When VNi₈ (space group I4/mmm) is calculated with DFT (PBEsol), the elastic constant C13 is 198.4 GPa, the elastic constant C33 is 314.5 GPa, the elastic constant C44 is 150.4 GPa, the largest spin moment on one atom is 0.221 μB, the Poisson's ratio (Hill average) is 0.308 and the longitudinal speed of sound in a polycrystal is 6.412 km/s. We ran hybrid DFT (HSE06) on the (010) surface of Ba₂SrSn₂Sb₄ (space group C2/m) (5.3 Å film) and found that its calculated band gap is 0.48 eV. When a neutral Sb vacancy (site 1 of 2) in Ga8As5Sb3 (space group Pmm2) (32-atom cell) is calculated with DFT (PBEsol), the calculated gap between filled and empty levels is 0.000 eV. When Mn substituting for Fe in WFePd6 (space group P4/mmm) (1 in 4) is calculated with DFT (PBEsol), the substitution energy is -0.74 eV. When Zn2SnSeS3 (space group Cm) is calculated with HSEsol (remark: doubtful: it includes the strain energy of another functional's geometry), the energy of mixing from Zn2SnSe4 and Zn2SnS4 in the P-42m structure is 2.677 meV/atom. We ran PET-OMAD-S (machine-learned potential) on the (100) surface of MgLaCuGa2 (space group I-4m2) (4.3 Å film) and found that its surface energy is 0.94 J/m2. We ran DFT (r2SCAN) on a neutral vacant indium site (site 3 of 3) in In₃Ga₅Sb₈ (space group P3m1) (48-atom cell) (remark: doubtful: the moment doesn't fit the electron count, so bands are partly filled on this k-mesh) and found that its net spin moment of the cell is 0.558 μB and its largest spin moment on one atom is 0.132 μB. When a (110) film of TiRuRhZn (about 8 Å thick, with Pd for the outermost Rh) is calculated with optB86b-vdW (remark: doubtful), the density of states within about 0.2 eV of the Fermi level is 0.590 states/eV per atom. When the (010) surface of MgZn₄O₅ (space group Immm) (8.5 Å film) is calculated with hybrid DFT (HSE06), the surface energy is 0.74 J/m2. When arsenic on the antimony site (site 1 of 5) in In₂Ga₄PSb₅ (space group P3m1) (1 in 20) is calculated with HISS, the calculated gap between filled and empty levels is 0.000 eV. When Ti₂TaNbC₄ (space group Pmm2) is calculated with mBEEF, the density of states within about 0.4 eV of the Fermi level is 0.297 states/eV per atom. We ran mBEEF on BaMg₂Bi₂ (space group I4/mmm) and found that its hole mass (harmonic mean over directions) is 0.125 m_e. When a neutral In vacancy in InSnI3 (space group R-3) (30-atom cell) is calculated with HLE17, the calculated widest gap near the Fermi level is 2.256 eV and the calculated gap between filled and empty levels is 0.000 eV. When the (100) surface of CoPd₃Ni₄ (space group I4/mmm) (5.5 Å film) is calculated with DFT (r2SCAN), the calculated band gap is 0.00 eV. When Sc₃MoN₄ (space group P2/c) is calculated with hybrid DFT (HSE06), the density of states within about 0.4 eV of the Fermi level is 0.116 states/eV per atom. We ran PET-OMat-S (machine-learned potential) on Ca₆AuZn₅ (space group Cmmm) and found that its volume is 24.9 Å³/atom.